Computed values

1. bare Ru(0001), reaction C2F3O2* + H2 → CF3COOH + H* at a full inhibitor layer of CF3COOH (bound by CF3COOH → C2O2F3* + ½ H2; 6.3 per nm²), 1.57 nm² cell, gas at 10 Pa: transition-state theory on optB88-vdW//r2SCAN+rVV10 (remark: r2SCAN+rVV10 missed its lab check on layers' densities and losses) Arrhenius activation energy of the reaction from the adsorbed state (250 °C) 0.84 eV, log10 of the rate constant of the reaction from the adsorbed state in s⁻¹ (250 °C) 4.6, log10 of the reverse rate constant in s⁻¹ (250 °C) 8.1, log10 of the reaction probability per collision (250 °C) -7.7
2. hydroxylated wurtzite ZnO(0001), with 5.6 bridging OH per nm², reaction Ru(tmm)(CO)3 → RuC7H6O3* (in which the surface's O-H bond parts; Ru(tmm)(CO)3 = tricarbonyl(trimethylenemethane)ruthenium) at a full inhibitor layer of (dimethylamino)trimethylsilane (bound by SiMe3(NMe2) + H* → SiC3H9* + C2H7N; 2.8 per nm²), 1.44 nm² cell, gas at 10 Pa: transition-state theory on r2SCAN+rVV10 (remark: not checked against measurements; the polar slab has an unscreened field; with estimated vibrations) Arrhenius activation energy of the reaction from the adsorbed state (250 °C) 1.70 eV, log10 of the prefactor of the reaction from the adsorbed state in s⁻¹ (250 °C) 13.0, log10 of the rate constant of the reaction from the adsorbed state in s⁻¹ (250 °C) -3.3, log10 of the reverse rate constant in s⁻¹ (250 °C) 11.3, log10 of the forward rate per site in s⁻¹, ignoring the reverse reaction (250 °C) -14.2
3. amorphous SiO2 with 4.1 OH per nm², reaction AlHMe2 → AlC2H6* + H* (AlHMe2 = hydridodimethylaluminium) at a full inhibitor layer of (dimethylamino)trimethylsilane (bound by SiMe3(NMe2) + H* → SiC3H9* + C2H7N; 2.8 per nm²), 1.45 nm² cell, gas at 10 Pa: transition-state theory on HSE06-D3(BJ)//r2SCAN+rVV10 (remark: not checked against measurements; one patch of a glass that a learned potential made; the slab has a lower form; with estimated vibrations) Arrhenius activation energy of the reaction from the adsorbed state (250 °C) 0.75 eV, log10 of the rate constant of the reaction from the adsorbed state in s⁻¹ (250 °C) 5.6, log10 of the reverse rate constant in s⁻¹ (250 °C) -9.1, log10 of the reaction probability per collision (250 °C) -7.5
4. bare W(110) surface, reaction AlMe2(OiPr) → AlC4H10O* + CH3* (AlMe2(OiPr) = isopropoxodimethylaluminium) at a full inhibitor layer of butanethiol (bound by BuSH → C4H9S* + ½ H2; 6.1 per nm²), 10 Pa gas pressure, 1.48 nm² cell: transition-state theory on optB88-vdW//r2SCAN+rVV10 (remark: not checked against measurements; from a constrained structure, not a true saddle; the inhibitors move aside, over an unknown barrier; the top may be a constrained point on the way into the layer; with estimated vibrations) Arrhenius activation energy of the reaction from the adsorbed state (250 °C) 3.82 eV, log10 of the rate constant of the reaction from the adsorbed state in s⁻¹ (250 °C) -26.0, log10 of the reaction probability per collision (250 °C) -39.8
5. bare Rh(111) surface, reaction [C4H9S]* + MoCl5 → Cl* + [C4H9S]MoCl4 at a full inhibitor layer of butanethiol (bound by BuSH → C4H9S* + ½ H2; 7.0 per nm²), 10 Pa gas pressure, 0.99 nm² cell: transition-state theory on optB88-vdW//r2SCAN+rVV10 (remark: not checked against measurements; a surface atom is drawn up, over an unknown barrier; an inhibitor lifts off the surface, over an unknown barrier; from a constrained structure, not a true saddle; its electronic state is in doubt; r2SCAN+rVV10's magnetism here may be an artefact; the adsorbed precursor is ionized, so this holds only at about one per cell; with estimated vibrations) Arrhenius activation energy of the reaction from the adsorbed state (400 °C) 3.68 eV, log10 of the rate constant of the reaction from the adsorbed state in s⁻¹ (400 °C) -15.9
6. amorphous Al2O3 with 7.2 OH/nm², functionalized by O-H* + MoO2Br2 → O-MoO2Br* + HBr, reaction MoO2Br* + H2 → MoHO2* + HBr, 10 Pa gas pressure, 1.11 nm² cell: transition-state theory on r2SCAN+rVV10 (remark: not checked against measurements; one patch of a glass that a learned potential made; the slab has a lower form) Arrhenius activation energy of the reaction from the adsorbed state (250 °C) 1.61 eV, log10 of the prefactor of the reaction from the adsorbed state in s⁻¹ (250 °C) 10.7, log10 of the rate constant of the reaction from the adsorbed state in s⁻¹ (250 °C) -4.8, log10 of the reverse rate constant in s⁻¹ (250 °C) 8.3, Arrhenius activation energy of desorption of the gaseous product (250 °C) 0.23 eV, log10 of the prefactor of desorption of the gaseous product in s⁻¹ (250 °C) 14.3
7. hydroxylated m-ZrO2(-111), bridging OH coverage 4.5 nm⁻², reaction O-H* + Ru(C6H6)(chd) → O-Ru(C6H6)(chd·H)* (Ru(C6H6)(chd) = (benzene)(1,3-cyclohexadiene)ruthenium), 10 Pa gas pressure, 1.33 nm² cell: transition-state theory on rev-vdW-DF2//r2SCAN+rVV10 (remark: this method missed its lab check on sticking probabilities; a lower path may exist; the saddle may be that of another motion; with estimated vibrations) Arrhenius activation energy of the reaction from the adsorbed state (250 °C) 1.14 eV, log10 of the rate constant of the reaction from the adsorbed state in s⁻¹ (250 °C) 1.1, log10 of the reverse rate constant in s⁻¹ (250 °C) 10.9, log10 of the forward rate per site in s⁻¹, ignoring the reverse reaction (250 °C) -6.5
8. amorphous HfO2 with 6.7 OH per nm², reaction O-H* + HfCp(NMe2)3 → O-Hf(C5H5)(NMe2)2* + HNMe2 (HfCp(NMe2)3 = (cyclopentadienyl)tris(dimethylamido)hafnium) at a full inhibitor layer of trimethoxy(phenyl)silane (bound by SiPh(OMe)3 + H* → SiC8H11O2* + CH4O; 2.5 per nm²), less one molecule per cell,, 1.19 nm² cell, gas at 10 Pa: transition-state theory on r2SCAN+rVV10 (remark: not checked against measurements; a surface atom is drawn up, over an unknown barrier; an unconfirmed saddle; one patch of a glass that a learned potential made; the reference layer relaxed to a lower form; the top may be a constrained point on the way into the layer; with estimated vibrations) Arrhenius activation energy of the reaction from the adsorbed state (250 °C) 1.33 eV, log10 of the prefactor of the reaction from the adsorbed state in s⁻¹ (250 °C) 10.7, log10 of the rate constant of the reaction from the adsorbed state in s⁻¹ (250 °C) -2.1, log10 of the reverse rate constant in s⁻¹ (250 °C) 7.5, log10 of the reaction probability per collision (250 °C) -11.8
9. bare (100) face of TiN, reaction MoCl5 → MoCl4* + Cl* at a full inhibitor layer of phenylphosphonic acid (bound by PhPO3H2 → PC6H6O3* + ½ H2; 4.5 per nm²), 10 Pa gas pressure, 1.78 nm² cell: transition-state theory on r2SCAN+rVV10 (remark: not checked against measurements; each molecule is taken to wait as the bound ion; from a constrained structure, not a true saddle; the adsorbed precursor is ionized, so this holds only at about one per cell; the top may be a constrained point on the way into the layer; with estimated vibrations) Arrhenius activation energy of the reaction from the adsorbed state (400 °C) 1.44 eV, log10 of the prefactor of the reaction from the adsorbed state in s⁻¹ (400 °C) 11.2, log10 of the rate constant of the reaction from the adsorbed state in s⁻¹ (400 °C) 0.4, log10 of the forward rate per site in s⁻¹, ignoring the reverse reaction (400 °C) 0.3
10. bare C54-phase TiSi2(001), reaction C5H7O2* + H2O → Hacac + OH* at a full inhibitor layer of acetylacetone (enol) (bound by Hacac → C5H7O2* + H*; 2.6 per nm²), 10 Pa gas pressure, 1.57 nm² cell: transition-state theory on r2SCAN+rVV10 (remark: this method missed its lab check on layers' densities and losses; includes a rearrangement of the surface; the slab has a lower form) Arrhenius activation energy of the reaction from the adsorbed state (250 °C) 0.62 eV, log10 of the prefactor of the reaction from the adsorbed state in s⁻¹ (250 °C) 13.9, log10 of the rate constant of the reaction from the adsorbed state in s⁻¹ (250 °C) 8.0
11. β-Si3N4(0001) with 6.0 OH/nm² and 6.0 NH/nm², reaction O-H* + Mo(PhEt)2 → O-Mo(PhEt)(PhEt·H)* (Mo(PhEt)2 = bis(ethylbenzene)molybdenum), 10 Pa gas pressure, 1.50 nm² cell: transition-state theory on ωB97M-V//r2SCAN+rVV10 (remark: r2SCAN+rVV10 missed its lab check on sticking probabilities; a lower path may exist; the slab has a lower form) Arrhenius activation energy of the reaction from the adsorbed state (250 °C) 1.65 eV, log10 of the rate constant of the reaction from the adsorbed state in s⁻¹ (250 °C) -3.1, log10 of the reverse rate constant in s⁻¹ (250 °C) 4.0, log10 of the forward rate per site in s⁻¹, ignoring the reverse reaction (250 °C) -8.4
12. Si(110), with one H on each top Si atom, reaction Si-H* + HfCl4 → Si-Cl* + HfHCl3, 1.25 nm² cell, gas at 10 Pa: transition-state theory on r2SCAN+rVV10 (remark: this method missed its lab check on sticking probabilities) Arrhenius activation energy of the reaction from the adsorbed state (250 °C) 1.37 eV, log10 of the prefactor of the reaction from the adsorbed state in s⁻¹ (250 °C) 11.9, log10 of the rate constant of the reaction from the adsorbed state in s⁻¹ (250 °C) -1.3, log10 of the reverse rate constant in s⁻¹ (250 °C) 9.4, log10 of the reaction probability per collision (250 °C) -14.9
13. Si0.5Ge0.5(100) with Si–Ge dimers each carrying OH on the Si and H on the Ge, the OH alternating sides along the row, reaction O-H* + Ru(EtCp)2 → O-Ru(EtCp)* + EtCpH (Ru(EtCp)2 = bis(ethylcyclopentadienyl)ruthenium), 10 Pa gas pressure, 1.22 nm² cell: transition-state theory on r2SCAN+rVV10 (remark: this method missed its lab check on sticking probabilities; one random arrangement of the alloy) Arrhenius activation energy of the reaction from the adsorbed state (250 °C) 1.98 eV, log10 of the prefactor of the reaction from the adsorbed state in s⁻¹ (250 °C) 11.6, log10 of the rate constant of the reaction from the adsorbed state in s⁻¹ (250 °C) -7.5, log10 of the reverse rate constant in s⁻¹ (250 °C) 6.9, log10 of the reaction probability per collision (250 °C) -16.6
14. bare Mo(110), reaction Mo(MeCp)(CO)2(NO) → O* + C8H7MoNO2* (Mo(MeCp)(CO)2(NO) = dicarbonyl(methylcyclopentadienyl)(nitrosyl)molybdenum) at a full inhibitor layer of aniline (bound by aniline → C6H6N* + ½ H2; 2.6 per nm²), less one molecule per cell,, 1.54 nm² cell, gas at 10 Pa: transition-state theory on optB88-vdW//r2SCAN+rVV10 (remark: not checked against measurements; with estimated vibrations) Arrhenius activation energy of the reaction from the adsorbed state (250 °C) 0.06 eV, log10 of the rate constant of the reaction from the adsorbed state in s⁻¹ (250 °C) 12.5, log10 of the reverse rate constant in s⁻¹ (250 °C) -18.9, log10 of the reaction probability per collision (250 °C) 0.0
15. bare Cu(111) surface, reaction C2F3O2* + H2 → CF3COOH + H* at a full inhibitor layer of CF3COOH (bound by CF3COOH → C2O2F3* + ½ H2; 6.1 per nm²), 10 Pa gas pressure, 1.48 nm² cell: transition-state theory on optB88-vdW//r2SCAN+rVV10 (remark: r2SCAN+rVV10 missed its lab check on layers' densities and losses) Arrhenius activation energy of the reaction from the adsorbed state (250 °C) 0.56 eV, log10 of the rate constant of the reaction from the adsorbed state in s⁻¹ (250 °C) 7.5, log10 of the reverse rate constant in s⁻¹ (250 °C) 6.9, Arrhenius activation energy of desorption of the gaseous product (250 °C) 0.61 eV, log10 of the rate constant of desorption of the gaseous product in s⁻¹ (250 °C) 12.9, log10 of the reaction probability per collision (250 °C) -10.1
16. amorphous WO3 with 4.1 OH per nm² (a model of tungsten's native oxide), carrying the product of O-H* + RuCpEt(CO)2 → O-Ru(C5H5)(CO)2* + C2H6, reaction Ru(C5H5)(CO)2* + H2 → RuH(C5H5)(CO)2* + H* (with that H on an atom that held the fragment, and then RuC7H6O2 leaves to the gas), 10 Pa gas pressure, 1.46 nm² cell: transition-state theory on HSE06-D3(BJ)//r2SCAN+rVV10 (remark: not checked against measurements; one patch of a glass that a learned potential made; the precursor's own reaction is doubtful) Arrhenius activation energy of the reaction from the adsorbed state (250 °C) 1.18 eV, log10 of the rate constant of the reaction from the adsorbed state in s⁻¹ (250 °C) 1.0, log10 of the reverse rate constant in s⁻¹ (250 °C) 2.8, Arrhenius activation energy of desorption of the gaseous product (250 °C) 0.94 eV, log10 of the rate constant of desorption of the gaseous product in s⁻¹ (250 °C) 8.9, log10 of the reaction probability per collision (250 °C) -12.2
17. model of the native oxide film on cobalt, wurtzite CoO(0001) with bridging OH at a surface density of 5.7 nm⁻², reaction O-H* + HfCl4 → O-HfCl3* + HCl at a full inhibitor layer of butylphosphonic acid (bound by BuPO3H2 → PC4H10O3* + H*; 2.8 per nm²), less one molecule per cell,, 10 Pa gas pressure, 1.40 nm² cell: transition-state theory on rev-vdW-DF2//r2SCAN+rVV10 (remark: not checked against measurements; from a constrained structure, not a true saddle; this method nearly closes the oxide's gap; with estimated vibrations) Arrhenius activation energy of the reaction from the adsorbed state (250 °C) 1.46 eV, log10 of the rate constant of the reaction from the adsorbed state in s⁻¹ (250 °C) -1.0, log10 of the reaction probability per collision (250 °C) 0.0
18. model native oxide of Mo: a-MoO3, 4.1 OH nm⁻², reaction [C4H10O3P]* + Ru(tmm)(CO)3 → [C4H10O3P]Ru(tmm)(CO)2* + CO (Ru(tmm)(CO)3 = tricarbonyl(trimethylenemethane)ruthenium) at a full inhibitor layer of butylphosphonic acid (bound by BuPO3H2 + OH* → PC4H10O3* + H2O; 3.4 per nm²), less one molecule per cell,, 10 Pa gas pressure, 1.46 nm² cell: transition-state theory on optB88-vdW//r2SCAN+rVV10 (remark: not checked against measurements; a structure isn't fully relaxed; from a constrained structure, not a true saddle; its electronic state is in doubt; may be too low, as electrons probably enter the slab's coarsely sampled conduction band; one patch of a glass that a learned potential made; the reference layer relaxed to a lower form; with estimated vibrations) Arrhenius activation energy of the reaction from the adsorbed state (250 °C) 1.85 eV, log10 of the rate constant of the reaction from the adsorbed state in s⁻¹ (250 °C) -4.6, log10 of the reverse rate constant in s⁻¹ (250 °C) 6.5, log10 of the reaction probability per collision (250 °C) -14.8
19. GaN(0001) with 0.75 ML OH + 0.25 ML H2O on the surface Ga atoms, reaction Ru(tmm)(CO)3 → Ru(tmm)(CO)2* + CO (Ru(tmm)(CO)3 = tricarbonyl(trimethylenemethane)ruthenium), 10 Pa gas pressure, 1.05 nm² cell: transition-state theory on r2SCAN+rVV10 (remark: this method missed its lab check on sticking probabilities; the polar slab has an unscreened field; the slab has a lower form) Arrhenius activation energy of the reaction from the adsorbed state (250 °C) 1.69 eV, log10 of the prefactor of the reaction from the adsorbed state in s⁻¹ (250 °C) 13.1, log10 of the rate constant of the reaction from the adsorbed state in s⁻¹ (250 °C) -3.2, log10 of the reverse rate constant in s⁻¹ (250 °C) 8.6, log10 of the reaction probability per collision (250 °C) -16.1
20. Ge(100)-(2×1):H with one H per dimer atom, reaction Ge-H* + B2H6 → Ge-B2H5* + H2, 10 Pa gas pressure, 1.28 nm² cell: transition-state theory on ωB97M-V//r2SCAN+rVV10 (remark: r2SCAN+rVV10 missed its lab check on sticking probabilities; a higher saddle may lie on the way; other bonds change too; the saddle may be that of another motion) Arrhenius activation energy of the reaction from the adsorbed state (250 °C) 1.44 eV, log10 of the rate constant of the reaction from the adsorbed state in s⁻¹ (250 °C) -2.2, log10 of the reverse rate constant in s⁻¹ (250 °C) -2.8, log10 of the reaction probability per collision (250 °C) -15.0
21. bare cubic TaN(100), distorted, reaction Ta(NMe2)5 → Ta(NMe2)4* + NMe2* (Ta(NMe2)5 = pentakis(dimethylamido)tantalum) at a full inhibitor layer of bis(dimethylamino)dimethylsilane (bound by SiMe2(NMe2)2 → SiC4H12N* + C2H6N*; 1.3 per nm²), 10 Pa gas pressure, 1.54 nm² cell: transition-state theory on r2SCAN+rVV10 (remark: not checked against measurements; from a constrained structure, not a true saddle; its electronic state is in doubt; the ideal slab's distortion is peculiar to this cell; with estimated vibrations) Arrhenius activation energy of the reaction from the adsorbed state (250 °C) 1.36 eV, log10 of the prefactor of the reaction from the adsorbed state in s⁻¹ (250 °C) 10.2, log10 of the rate constant of the reaction from the adsorbed state in s⁻¹ (250 °C) -2.8, log10 of the forward rate per site in s⁻¹, ignoring the reverse reaction (250 °C) -10.9
22. amorphous TiO2 with 4.1 OH per nm², carrying the product of O-H* + Ru(chd)(CO)3 → O-Ru(CO)3(chd·H)*, reaction Ru(CO)3(chd·H)* + H2 → RuH(CO)3* + chd·H2, 1.46 nm² cell, gas at 10 Pa: transition-state theory on HSE06-D3(BJ)//r2SCAN+rVV10 (remark: not checked against measurements; one patch of a glass that a learned potential made) Arrhenius activation energy of the reaction from the adsorbed state (250 °C) 0.93 eV, log10 of the rate constant of the reaction from the adsorbed state in s⁻¹ (250 °C) 3.2, log10 of the reverse rate constant in s⁻¹ (250 °C) 5.8, Arrhenius activation energy of desorption of the gaseous product (250 °C) 0.74 eV, log10 of the rate constant of desorption of the gaseous product in s⁻¹ (250 °C) 9.7, log10 of the reaction probability per collision (250 °C) -10.2
23. amorphous Si2N2O with 1.7 NH2, 3.4 OH and 3.4 NH per nm², reaction O-H* + MoCl5 → O-MoCl4* + HCl, 1.18 nm² cell, gas at 10 Pa: transition-state theory on HSE06-D3(BJ)//r2SCAN+rVV10 (remark: r2SCAN+rVV10 missed its lab check on sticking probabilities; includes a surface proton's move; its edge-sharing tetrahedra may be unusually reactive; one patch of a glass that a learned potential made; the products lie above the transition state; the saddle may be that of another motion; the slab has a lower form) Arrhenius activation energy of the reaction from the adsorbed state (250 °C) 0.55 eV, log10 of the rate constant of the reaction from the adsorbed state in s⁻¹ (250 °C) 8.9